Calculated properties

optB88-vdW gives a slab model of the (110) surface of Zn2HfSc (approx. thickness 9 Å, Ag instead of the outermost Hf) a WF of 4.02 eV.
DFT-r2SCAN predicts that a slab model of the (101) surface of Cu4Ni2Y (~8 Å thick, indexed on the ordered crystal's axes, outermost Cu replaced by Pd) has a WF of 4.73 eV.
DFT (LDA) predicts that the (0001) surface plane of rhombohedral Zn2Pt3 (space group R-3m, no. 166) (10.6 Å thick film) has a WF of 5.45 eV.
DFT-r2SCAN gives the (10-10) surface plane of hexagonal GaPdLa (space group P-62m, no. 189) (12.4 Å thick film) a WF of 2.40 eV.
DFT-PBEsol predicts that the (010) surface of TiNiCu2 (space group P21/m) (5.6 Å film) has a WF of 4.15 eV.
DFT-HSE06 predicts that the (100) surface plane of tetragonal AlGa2Ta (space group I4/mmm, no. 139) (11.4 Å thick film) has a WF of 4.29 eV.
BEEF-vdW gives the (101) surface plane of tetragonal AuIr2Si2 (space group I4/mmm, no. 139) (10.4 Å thick film) a WF of 4.79 eV.
PBEsol+SOC gives a sheet of MoVSeTe3 (space group C2/m) (1 layer) (remark: doubtful) a WF of 5.17 eV.
DFT-HSE06 predicts that the (001) surface plane of orthorhombic AlIn6Mg5 (space group Immm, no. 71) (13.6 Å thick film) has a WF of 3.97 eV.
WC gives a slab model of the (10-11) surface of Y2C (≈9-Å-thick layer) a WF of 2.65 eV.
DFT-r2SCAN gives the (11-20) surface plane of trigonal NbTaHf (space group P3m1, no. 156) (11.7 Å thick film) a WF of 4.56 eV.
r²SCAN+SOC gives the (110) surface of LaYRuCu (space group F-43m) (12.2 Å film) a WF of 2.98 eV.
rev-vdW-DF2 predicts that an ultrathin sheet of rhombohedral NbS2 (space group R-3m, no. 166) (thickness 1 layer) has a WF of 5.52 eV.
DFT-r2SCAN gives a slab model of the (100) surface of SnAgPd4 (roughly 8 angstroms thick, using the ordered phase's crystallographic axes) a WF of 4.41 eV.
DFT-HSE06 gives the (11-20) surface plane of hexagonal SnInY4C2 (space group P-6m2, no. 187) (7.1 Å thick film) a WF of 2.19 eV.
DFT-HSE06 gives the (11-20) surface plane of trigonal Rh2Ru (space group P-3m1, no. 164) (6.7 Å thick film) a WF of 4.43 eV.
DFT-HSE06 predicts that the (100) surface plane of orthorhombic AlHf2Si2 (space group Immm, no. 71) (3.8 Å thick film) (remark: doubtful: the cells may differ in a second way, such as a distortion that only some of them made, so their differences needn't come from the stated change) has a WF of 4.55 eV.
DFT-HSE06 predicts that the (010) surface plane of orthorhombic Ti3S (space group Cmcm, no. 63) (9.2 Å thick film) has a WF of 4.06 eV.
DFT-PBEsol gives the (100) surface plane of tetragonal In2PtRhBa (space group P4/nmm, no. 129) (4.6 Å thick film) a WF of 3.33 eV.
rev-vdW-DF2 gives the (100) surface plane of orthorhombic Hf3CSb (space group Cmcm, no. 63) (3.5 Å thick film) a WF of 3.54 eV.
OFR2 predicts that the (001) surface plane of monoclinic In3Au6Sb2 (space group P2_1/c, no. 14) (4.9 Å thick film) (remark: doubtful: the cells may differ in a second way, such as a distortion that only some of them made, so their differences needn't come from the stated change) has a WF of 4.35 eV.
MS1 predicts that the (110) surface plane of tetragonal PdMoHf2 (space group P4/mmm, no. 123) (9.3 Å thick film) has a WF of 4.16 eV.
DFT-r2SCAN predicts that the (100) surface plane of tetragonal Zn3Ru (space group I4/mmm, no. 139) (9.3 Å thick film) has a WF of 4.48 eV.
DFT-r2SCAN gives the (010) surface plane of orthorhombic LiO3 (space group Imm2, no. 44) (12.4 Å thick film) a WF of 6.48 eV.
DFT-PBEsol predicts that the (001) surface plane of tetragonal Pt2Th (space group I4/mmm, no. 139) (7.2 Å thick film) has a WF of 3.57 eV.
DFT-PBEsol predicts that the (001) surface of BaAsF (space group Cmcm) (10.8 Å film) (remark: doubtful) has a WF of 2.92 eV.
DFT-HSE06 predicts that a slab model of the (101) surface of Au2LaCa2 (~8 Å thick, indexed on the ordered crystal's axes, outermost Ca replaced by Ba) (remark: doubtful: this k-mesh is coarse for a metal) has a WF of 2.52 eV.
DFT-HSE06 gives the (11-20) surface plane of hexagonal GaInHf4N2 (space group P-6m2, no. 187) (4.8 Å thick film) a WF of 3.55 eV.
r²SCAN+D3(BJ)-ATM predicts that the (100) surface plane of tetragonal RhMoZr6 (space group I4/mmm, no. 139) (9.3 Å thick film) has a WF of 3.96 eV.
DFT-PBEsol predicts that the (10-10) surface plane of hexagonal In3IrCa3Ge2 (space group P-62m, no. 189) (6.3 Å thick film) has a WF of 3.56 eV.
DFT-r2SCAN predicts that the (11-20) surface plane of trigonal Bi2PtNi (space group P-3m1, no. 164) (4.3 Å thick film) (remark: doubtful) has a WF of 3.82 eV.
HISS predicts that the (10-10) surface plane of rhombohedral Ni3Co3W2 (space group R32, no. 155) (9.7 Å thick film) has a WF of 4.33 eV.